Q: What does DD-PBE0 on HSE06 geometries give for Fe on Ga's site next to a vacancy of N in wurtzite GaN in P63mc (charge +3, spin 5/2, about C3v symmetry, nucleus: Ga with 4 N at 1.91 to 2.00 Å and 1 Fe at 2.71 Å, 2.71 Å from the atom with the most spin, mean of 3 alike) (remark: the sign means little, as η is near 1)?
A: The CQ(⁶⁹Ga) is 22.9 MHz.

Q: What does r²SCAN on HSE06 geometries give for a Ga-site vacancy complexed with N substituting for O (V_Ga–N_O) in β-gallium oxide in C2/m (charge -1, spin 1/2, on the Ga site with 4 O at a mean 1.84 Å and the O site with 3 Ga at a mean 1.87 Å, about C1 symmetry, nucleus: Ga with 6 O at 1.89 to 2.14 Å, 4.28 Å from the atom with the most spin) (remark: this charge is never the stable one)?
A: The CQ(⁶⁹Ga) is 25.7 MHz and the Voronoi spin population of the atom is 0.002 electrons.